First-principles data

When Cu3Au-type Cu₃Pt is calculated with rev-vdW-DF2, the bulk modulus is 178 GPa.

We ran DFT (PBE) on WN (P63/mmc) and found that its density of states within about 0.2 eV of the Fermi level is 0.304 states/eV per atom.